Calculated properties

PET-OMAD-S (machine-learned potential) gives TaVN₂ [P3m1] a lowest Γ-point phonon frequency excluding acoustic modes (imaginary reported as negative) of 53.28 cm-1.

PET-OMAD-S (machine-learned potential) predicts that InBPAs [Pmm2] has a lowest Γ-point phonon frequency excluding acoustic modes (imaginary reported as negative) of 95.61 cm-1.

GFN1-xTB (tight binding) predicts that B1 GaN (-4.5% biaxial strain in the (001) plane) has a lowest Γ-point phonon frequency excluding acoustic modes (imaginary reported as negative) of -202.8 cm-1.

PBEsol predicts that K₅AgS₃ [P6̄2m] has a lowest Γ-point phonon frequency excluding acoustic modes (imaginary reported as negative) of 32.28 cm-1.

PBEsol gives TeMoO6 [P4mm] (on the lattice of WMoO6) (remark: doubtful) a lowest Γ-point phonon frequency excluding acoustic modes (imaginary reported as negative) of -119.8 cm-1.

PBEsol gives WMo2 [P-3m1] (+2.4% biaxial strain in the (0001) plane) a lowest Γ-point phonon frequency excluding acoustic modes (imaginary reported as negative) of 163.0 cm-1.

MACE-MPA-0 (machine-learned potential) predicts that AlYLu₂O₆ [R32] has a lowest Γ-point phonon frequency excluding acoustic modes (imaginary reported as negative) of -169.0 cm-1.

MACE-MPA-0 (machine-learned potential) predicts that SnGePb₃ [Cm] has a lowest Γ-point phonon frequency excluding acoustic modes (imaginary reported as negative) of 13.74 cm-1.